Computed values

molybdite (molybdenum trioxide) by r²SCAN+U => energy of formation -1.84 eV/atom; vs experiment: formation enthalpy -180.3 kcal/mol, or -1.955 eV/atom (orthorhombic MoO3 type, 298 K)
ZrOsTe (F-43m) by HSE06 hybrid DFT => calculated least direct gap 0.98 eV, calculated band gap with spin-orbit coupling 0.79 eV
V7S13 (P-1) by r²SCAN+rVV10 => exfoliation energy 23.0 meV/Å²
NaCaGd2AlTiO8 (P-421m) by r2SCAN meta-GGA (remark: the magnetic order is undecided) => net moment 0.00 μB/atom
PtCu2Si3 (P63/mmc) by r2SCAN meta-GGA => volume 13.9 Å³/atom
Re3GeAs6(2 1 1) slab (I4/mmm) by r2SCAN meta-GGA (remark: on (211), next to Re) => energy of H2's fragments side by side in r2SCAN -1.00 eV
Mg4ZnO5 (I4/mmm) by HSE06 hybrid DFT => volume 9.4 Å³/atom
Mg24Zn4CrV3O32 (Fmmm) by r²SCAN+U => calculated gap's slope with the logarithm of the volume -2.94 eV, gap's slope with pressure 17.1 meV per GPa, growth of the moments for 1% more volume 0.11 %